| Formula | Symmetry | Functional | V/N [Å³ per atom] |
|---|---|---|---|
| orthorhombic WGeSi | Fdd2, No. 43 | r2SCAN | 14.2 |